First-principles data

- orthorhombic NaB2CN (Pmma): r2SCAN meta-GGA formation energy with respect to competing phases 30 meV/atom
- tetragonal Mg2Ni3GaH2 (magnesium nickel gallium hydride) (P4/mmm): r2SCAN meta-GGA formation energy with respect to competing phases 53 meV/atom, N(E_F) 0.26 per eV per atom
- Ba2MnIF5 (Immm): r2SCAN meta-GGA formation energy with respect to competing phases 24 meV/atom
- K2PtCl6-type Rb2ZrCl6: r2SCAN meta-GGA formation energy with respect to competing phases -124 meV/atom
- orthorhombic YBC3 (Pbam): DFT (PBE) formation energy with respect to competing phases 70 meV/atom, E_coh 7.04 eV/atom, N(E_F) 0.16 per eV per atom
- monoclinic Ba3WB2O9 (Cm): r2SCAN meta-GGA formation energy with respect to competing phases 29 meV/atom
- monoclinic LiBaInP2 (lithium barium indium phosphide) (C2/c): DFT (PBE) formation energy with respect to competing phases -48 meV/atom
- rhombohedral Na2LiDyCl6 (sodium lithium dysprosium chloride) (R3): r2SCAN+rVV10 formation energy with respect to competing phases 14 meV/atom
- Cs3Co4O8 (P-4): r2SCAN+U formation energy with respect to competing phases 48 meV/atom
- RaAlGeH (Pmn21): r2SCANh formation energy with respect to competing phases 18 meV/atom
- tetragonal BaSr3Nb2Mo2O12 (P-4): r2SCAN meta-GGA formation energy with respect to competing phases 8 meV/atom
- orthorhombic Li2FeO3 (lithium iron oxide) (Fdd2): r2SCAN+U formation energy with respect to competing phases 2 meV/atom
- triclinic NbNS4 (P-1): r2SCAN+rVV10 formation energy with respect to competing phases 45 meV/atom
- rhombohedral Ti2SnB (titanium tin boride) (R-3m): r2SCAN meta-GGA formation energy with respect to competing phases 112 meV/atom, N(E_F) 0.44 per eV per atom
- TlBiO2 (P21/m): r2SCAN+rVV10 formation energy with respect to competing phases 9 meV/atom
- monoclinic SiBO3F (P2_1): r2SCAN+rVV10 formation energy with respect to competing phases 71 meV/atom